At the PBE0-D3(BJ) on r2SCAN+rVV10 geometries level, the reaction Si-N + CH3OH → Si-OCH3 + H-N of one molecule with one Si-N bond in glassy Si2N2O (one site chosen for a low TS energy: bond length 1.72 Å, Si under attack bound to 1 O and 3 N, departing N bound to 3 Si at 87° and 122° from the bond) (remark: the same calculation in r2SCAN+rVV10 missed its lab check on reaction energies; a learned potential made the glass; the attacked bond doesn't fully break) shows an overall reaction energy from the free gas molecule and guest-free glass to the product (negative if downhill) of 0.18 eV.
At the r2SCAN+rVV10//rev-vdW-DF2 level, the reaction SiHN(CH3)2* → SiN(CH3)2* + H* on Mo/Si-terminated tetragonal MoSi2(110) (remark: not checked against measurements) shows a reaction energy E_rxn, non-interacting separate adsorbates of 0.18 eV.
According to optB88-vdW//rev-vdW-DF2, the reaction Cu(dmap)2* + H* → Cu(dmap)* + Hdmap* on Al/Cu-terminated η2-CuAl(001) (axes b < c < a) (Hdmap: 1-dimethylamino-2-propanol, dmap: 1-dimethylamino-2-propoxide) (remark: this method puts whole depositions too far uphill) has a reaction energy E_rxn, non-interacting separate adsorbates of 0.58 eV.
According to HSE06-D3(BJ)//r2SCAN+rVV10, the ligand transfer O* + TaF5 → O-TaF4* + F*, which hands F to a top Si atom (originally bonded to 4 O) on amorphous SiO2 with 1.4 free OH per nm² (A = 1.45 nm² per surface cell) (remark: not checked against measurements; one patch of a glass that a learned potential made; other bonds change too; the site is in a strained three-membered ring; the surface is metastable, as it has a lower form) has a reaction energy relative to the separated reactants of -2.19 eV.